| compound | symmetry | case | theory | result |
|---|---|---|---|---|
| WCoPt2 | I4/mmm, No. 139 | (100)-oriented surface, slab thickness = 7.5 Å | LDA | net magnetic moment 0.26 μB per atom |
| BaVAsO6 | P312, No. 149 | (11-20)-oriented surface, slab thickness = 7.5 Å | PBEsol+DMFT | largest lasting moment of a d shell in the paramagnet 0.030 μB; largest instantaneous moment of a d shell 1.458 μB |